We ran r2SCAN meta-GGA on an O atom (bonded to 3 In at 2.02 to 2.15 Å) in In2O3 in the amorphous phase (defect-free, quenched sample 6) (remark: such values missed their lab check; a learned potential made the glass) and found that its quadrupole coupling C_Q of ¹⁷O is 4.34 MHz and its field-gradient asymmetry η is 0.70.
When the reaction CuCl* → Cu* + Cl* on Al/Cu-terminated η2-CuAl(001) (axes b < c < a) is calculated with rev-vdW-DF2 (remark: this method puts whole depositions too far uphill), the reaction energy (each species adsorbed separately) is 0.21 eV.
When the band of the Ge-H stretch of GeH bonded to three Ge (one mode per cell) at the reacting site after the step AsH3(g) → AsH2* + H* (at the two atoms of one dimer (bare Ge and bare Ge)) on bare Ge(001) slab with the (2×1) reconstruction (2.6 nm² cell) is calculated with DFT (PBEsol) (remark: the product may have lower forms), the harmonic wavenumber is 1989 cm-1.
We ran DFT (PBEsol) on Al,P-codoped polar orthorhombic Hf0.5Zr0.5O2 (Pca2₁) with 3.12% Al and 3.12% P on the cation sites (stress-free, one quasi-random Hf15Zr15AlPO64 cell, single domain, axis 1 the long one and 3 along the polarization as counted from fluorite) (remark: not checked against measurements) and found that its piezoelectric constant e33 is -1.33 C/m², its piezoelectric constant e31 is -1.58 C/m², its piezoelectric constant e32 is -1.42 C/m², its piezoelectric constant e15 is -0.28 C/m² and its piezoelectric constant e24 is 0.61 C/m².
We ran ωB97M-V with measured sublimation enthalpies on the reaction Co(iPr-amd)2(g) + 9/10 (CH3)3CNH2(g) → Co(s) + 9/10 CH3C(CH2)NH2(g) + 39/10 CH3CH2CH3(g) + 6/5 CHCNH2(g) + 14/5 HCN(g) (iPr-amd: N,N'-diisopropylacetamidinate) (remark: this method missed its lab check) and found that its reaction enthalpy at 298 K is 5.24 eV.
When the complex formed by Cl on the O site and Fe on the Ga site in β-gallium sesquioxide (charge +1, spin 5/2, on the O site with 3 Ga at a mean 1.91 Å and the Ga site with 6 O at a mean 2.00 Å, about C1 symmetry, nucleus: Ga with 4 O at 1.83 to 1.86 Å, 3.38 Å from the atom with the most spin) is calculated with HSE06 hybrid DFT (remark: the isotropic part lacks core polarization), the principal ⁶⁹Ga hyperfine value (smallest in size) is 5.22 MHz, the principal ⁶⁹Ga hyperfine value (middle in size) is 5.76 MHz and the principal ⁶⁹Ga hyperfine value (largest in size) is 8.01 MHz.
We ran RPBE on rescaled r²SCAN geometries on interstitial O paired with Ni substituting for Mo in molybdenum (Mo) (space group Im-3m, No. 229) (108-site supercell, 2.76 Å apart, sharing no host neighbours, O beside 5 Mo) (remark: not checked against measurements; the interaction reaches far, so further shells and periodic images may matter) and found that its binding energy (positive if they attract) is 0.504 eV.
We ran r²SCAN + harmonic transition-state theory on diffusion of interstitial P in titanium monosilicide (TiSi) (space group Pnma, No. 62) (in the slowest direction, along [001]) (remark: not checked against measurements; most of the impurity would be trapped at vacancies, so a measured diffusivity would be lower) and found that its log10 of the diffusivity in m²/s (100 °C) is -36.0, its log10 of the diffusivity in m²/s (400 °C) is -22.7, its log10 of the diffusivity in m²/s (800 °C) is -16.6, its activation energy of diffusion (Arrhenius slope at 400 °C) is 2.20 eV and its log10 of the diffusion prefactor D0 in m²/s (400 °C) is -6.2.
We ran RPBE on r²SCAN geometries on vacancy-mediated Sn diffusion in zirconium(IV) carbide (ZrC) (space group Fm-3m, No. 225) (on C's site, paired with a vacancy of C) (remark: the same calculation in r2SCAN missed its lab check) and found that its activation energy of diffusion at a fixed vacancy concentration is 2.71 eV.
We ran LAK on r²SCAN geometries on an O atom (bonded to 3 In and 1 Zn; 2.88 Å from the defect) at interstitial H (charge +1; as a hydroxyl; nearest metals In at 2.6 Å, Zn at 2.6 Å, In at 2.6 Å, In at 2.7 Å and In at 3.2 Å) in amorphous In-Zn oxide (In:Zn = 1:1) (remark: such values missed their lab check; a learned potential made the glass) and found that its quadrupole coupling C_Q of ¹⁷O is -2.63 MHz.
We ran HSE06 hybrid DFT on an AsGaIn≡As• centre near the interface of Al2O3 on As-terminated In0.5Ga0.5As(001) (1.4 Å into the In0.5Ga0.5As from interface 2, the lower As-terminated (001) face of In0.5Ga0.5As against Al2O3, total charge 0, reaction: As• + HCl → As-Cl + H) (remark: one path at one site in one model; the dangling bond's spin starts on another atom; not checked against measurements) and found that its reaction energy from separated reactants to separated products is 1.98 eV.
When a Zn atom (bonded to 3 O; to 4 O without the defect; 3.50 Å from the defect) at an O vacancy with one H 3.9 Å away (charge -1; as H on metal; the missing O was bonded to 2 In and 1 Zn; the metals nearest to the vacant site are Ga at 1.1 Å, Zn at 1.8 Å, Zn at 2.0 Å, In at 3.3 Å and Zn at 3.4 Å) in In-Ga-Zn oxide (amorphous, 3:1:1 metal atomic ratio) is calculated with r2SCAN meta-GGA (remark: such values missed their lab check; a learned potential made the glass; it may ionize in a larger cell; metals trap two of the electrons, and in HSE06 such forms are almost never as stable as charge +1), the quadrupole coupling C_Q of ⁶⁷Zn is 49.4 MHz and the field-gradient asymmetry η is 0.59.
When an F atom (bonded to 4 La of the surface) of reacted MoF6 (split into F5MoO (with O from the slab, on La) and F (on La)) on clean hexagonal La2O3(0001) (coverage 0.83 per nm²) is calculated with PBEsol ΔSCF on r²SCAN+rVV10 geometries (remark: its lab check passed, but had no case like this; other products may be lower; a little less sure, as it converged slowly), the core-level F 1s binding energy (from the vacuum level of the adsorbate-free surface, calibrated to one measured line) is 689.18 eV.
We ran r2SCAN meta-GGA on a Zn atom (bonded to 4 O; 3.27 Å from the defect) at an O vacancy with one H 2.2 Å away (charge -1; as H on metal; the missing O was bonded to 1 Ga and 2 Zn; the metals nearest to the vacant site are Zn at 1.6 Å, Ga at 1.7 Å, Zn at 1.7 Å, Zn at 2.7 Å and Zn at 3.3 Å) in InGaZnO4 in the amorphous phase (remark: such values missed their lab check; a learned potential made the glass; it may ionize in a larger cell; metals trap two of the electrons, and in HSE06 such forms are almost never as stable as charge +1; the sign means little, as η is near 1) and found that its quadrupole coupling C_Q of ⁶⁷Zn is 12.1 MHz and its field-gradient asymmetry η is 0.92.
We ran HSE06-D3(BJ)//r²SCAN+rVV10 on the reaction Mg* + 2 F* + 2 CH4(g) → Mg vacancy + Mg(CH3)2(g) + 2 HF(g) at a top Mg atom (originally bonded to 3 O and 3 F) on fluorinated MgO(111), with 13.1 F per nm² (1.22 nm² cell) (remark: r2SCAN+rVV10 missed its lab check on which materials etch) and found that its overall reaction energy per atom removed is 11.14 eV.
We ran RPBE on H diffusion along the coincidence interface of Cu(111) with Ti(0001) (matched at 4:3 surface cells, rotated by 30°, Ti strained by -0.6% and -0.6%) (remark: the same calculation in r2SCAN missed its lab check; an idealized interface; the defect probably lies lower away from the interface) and found that its energy of the interstitial H above the most stable state of H there is 0.00 eV.
When the etch step (*O)SiF3 + ClF3(g) → *OClF2 + SiF4(g) (ClF3 breaking the last Si-O back bond; once the site has reacted with 1 HF) on low-quartz SiO2 (0001) surface covered with geminal silanols at 9.7 OH groups per nm² (1.44 nm² cell) is calculated with transition-state theory on HSE06-D3(BJ)//r²SCAN+rVV10 with a ωB97M-V cluster correction (remark: r2SCAN+rVV10 missed its lab check on barriers; a lower path may exist), the log10 of the rate of crossing the barrier in s⁻¹ (from the gas at 1 Torr, per free site, 25 °C) is -20.1, the log10 of the rate of crossing the barrier in s⁻¹ (from the gas at 1 Torr, per free site, 250 °C) is -11.6, the log10 of the rate of crossing the barrier in s⁻¹ (from the gas at 1 Torr, per free site, 600 °C) is -7.0, the log10 of the rate constant of crossing the barrier in s⁻¹ (from the adsorbed state, 25 °C) is -13.4, the log10 of the rate constant of crossing the barrier in s⁻¹ (from the adsorbed state, 250 °C) is -3.2 and the log10 of the rate constant of crossing the barrier in s⁻¹ (from the adsorbed state, 600 °C) is 2.2.
When S at the Σ5 symmetric tilt grain boundary on the (210) plane with [001] tilt axis in fcc Au (substituting on the most compressed Au site, one solute atom per 0.76 nm²) is calculated with r2SCAN meta-GGA (remark: this method missed its lab check), the segregation energy from a substitutional site in bulk Au (negative if bound) is -0.36 eV.
When the reaction of NiCl2 with CH3SH to form Ni(CH3S)Cl and HCl in the gas phase is calculated with collision-limit rate theory on ωB97M-V//ωB97X-D3(BJ) (remark: this method missed its lab check on rates; no saddle was found, and the real rate may be far lower), the log10 of an upper bound on the reaction probability per collision (100 °C, high-pressure limit) is -4.7, the log10 of an upper bound on the reaction probability per collision (200 °C, high-pressure limit) is -3.7, the log10 of an upper bound on the reaction probability per collision (300 °C, high-pressure limit) is -3.0 and the log10 of an upper bound on the reaction probability per collision (400 °C, high-pressure limit) is -2.5.
When the surface reaction Ir(acac)(CO)2* → Ir(CH3C(O)CC(CH3)O)(CO)2* + H* on the Ir(111) surface carrying 15.5 preadsorbed Zn per square nanometre (1.61 nm² cell, acac: acetylacetonate) is calculated with RPBE//rev-vdW-DF2 (remark: it binds differently on the clean surface), the energy of the transition state less that on the clean surface, both relative to the gas is 3.63 eV.
When an O atom (bonded to 1 In, 2 Ga and 1 Zn; 3.14 Å from the defect) at interstitial H (charge -1; as a hydroxyl; nearest metals Zn at 2.2 Å, Ga at 2.2 Å, In at 2.7 Å, Zn at 2.8 Å and Ga at 3.1 Å) in amorphous In-Ga-Zn oxide (In:Ga:Zn = 1:2:1) is calculated with LAK on r²SCAN geometries (remark: such values missed their lab check; a learned potential made the glass; metals trap two of the electrons, and in HSE06 such forms are almost never as stable as charge +1), the quadrupole coupling C_Q of ¹⁷O is 2.07 MHz.
When the complex formed by a C-on-Si antisite defect and Mg on the Si site in 4H-carborundum (4H polytype, charge -1, spin 1/2, on the quasi-cubic site of Si and the quasi-cubic site of Si, about C1 symmetry, nucleus: Si with 4 C at 1.86 to 1.93 Å, 1.93 Å from the atom with the most spin, mean of 2 alike) is calculated with HSE06 hybrid DFT (remark: the isotropic part lacks core polarization), the principal ²⁹Si hyperfine value (smallest in size) is 27.2 MHz, the principal ²⁹Si hyperfine value (middle in size) is 28.0 MHz and the principal ²⁹Si hyperfine value (largest in size) is 29.7 MHz.
When Al(CH3)2Cl adsorbed on Al-terminated RuAl(100) precovered with 2.5 Me-amd per nm² (1.61 nm² cell, Me-amd: N,N'-dimethylacetamidinate) is calculated with rev-vdW-DF2, the shortest bond from adsorbate Al to surface Ru is 2.57 Å, the shortest bond from adsorbate Al to surface Al is 2.60 Å, the shortest bond from adsorbate C to surface Al is 2.28 Å, the shortest bond from adsorbate Cl to surface Al is 2.42 Å, the longest Al-C bond length within the adsorbate is 2.12 Å and the Al-Cl bond length within the adsorbate is 2.38 Å.
We ran PBEsol ΔSCF on r²SCAN+rVV10 geometries on a surface O atom (bonded to H and Zr, and to Si of the adsorbate; 0.4 Å above the adsorbate-free surface's top heavy atom) beside intact adsorbed SiHCl3 on (-111)-oriented monoclinic ZrO2 after surface hydroxylation (4.5 × 10¹⁴ OH/cm² in bridging sites) (coverage 0.75 per nm²) (remark: its lab check passed, but had no case like this; at best metastable, as a reacted form is lower; a bond of the surface opens) and found that its core-level O 1s binding energy (from the vacuum level of the adsorbate-free surface, calibrated to one measured line) is 537.07 eV and its core-level O 1s binding-energy shift (relative to the substrate's own line) is 2.24 eV.